Calculated properties

At the PBEsol on HSE06 geometries level, Pb on Zr's site in monoclinic ZrO2 (P21/c) (charge -1, spin 1/2, about C1 symmetry, nucleus: Pb with 7 O at 2.17 to 2.48 Å, part of the defect and with the most spin) (remark: this charge is never the stable one; the isotropic part lacks core polarization) shows an isotropic ²⁰⁷Pb hyperfine coupling a of 36098 MHz and a b for ²⁰⁷Pb (A∥ = a + 2b) of 19.0 MHz. At the r2SCAN on HSE06 geometries level, a Pb dopant on a Hf site (Pb_Hf) in monoclinic hafnium dioxide (charge +1, spin 1/2, about C1 symmetry, nucleus: Pb with 7 O at 2.10 to 2.35 Å, part of the defect, 2.35 Å from the atom with the most spin) (remark: the isotropic part lacks core polarization) shows an isotropic ²⁰⁷Pb hyperfine coupling a of -123 MHz and a b for ²⁰⁷Pb (A∥ = a + 2b) of -4.90 MHz.